Calculations on rock-salt AlN co-doped with 4.17 at.% Be and 4.17 at.% Ti (cation basis) (no applied stress, one SQS realization with cell contents Al₄₄Be₂Ti₂N₄₈) with HSE06 on r2SCAN+rVV10 geometries (remark: not checked against measurements) yield a VBO vs. wurtzite phase, anion-site alignment of 0.81 eV and a CBM relative to wurtzite CBM (aligned at the anions) of -0.57 eV.